Computed values

MACE-MPA-0 (machine-learned potential) gives Ti2Sn (I4/mmm) an enthalpy of formation of -0.3 eV atom⁻¹.
r²SCAN predicts that neutral tungsten on the manganese site (site 1 of 4) in W3MoMn8 (P3m1) (36-site supercell) has a DOS near EF (about ±0.4 eV) of 1.199 states/eV per atom.
AM05 predicts that Br substituting for Te (site 4 of 4) in a sheet of ZrTiSe2Te2 (1 in 12) (remark: doubtful: it includes the strain energy of another functional's geometry) has a substitutional energy of -1.1 eV.
DFT-LDA gives CdAlAsSe (R3m) a calculated maximum gap around the Fermi energy of 0.838 eV and a calculated ε(lowest unoccupied) − ε(highest occupied) of 0.838 eV.